Formula, Space group, Case, Method, Remark, Result
(001)-oriented Pt2Cu5 surface, No. 15, 10.2 Å thick layer, r2SCAN, -, surface energy 2.07 J/m2
VSnS3Te, No. 156, -, MGGAC, -, density of states within about 0.4 eV of the Fermi level 0.243 states/eV per atom; spin polarisation near the Fermi level 70.58 %; largest spin moment on one atom 1.575 μB
LiTiNO, No. 59, -, DD-r²SCANH, -, theoretical widest gap near the Fermi level 2.313 eV; theoretical gap between filled and empty levels 2.313 eV
La3Pd2Ge2, No. 71, -, HSE06, -, theoretical band gap 0.00 eV
wolframite-type MgWO4, -, "iridium-for-tungsten substitution, 1 out of 8", HSE06, doubtful: two programs disagree under PBEsol, largest spin moment on one atom 1.239 μB
Co7Pd2Ni5, P3m1, -, EAM (force field), -, bulk modulus 167 GPa
VTi3C3N, R3m, "neutral C-on-N antisite, 32-atom cell", r2SCAN, -, density of states within about 0.4 eV of the Fermi level 0.293 states/eV per atom
Rh2B, Pnnm, -, PBEsol, -, bulk modulus 263 GPa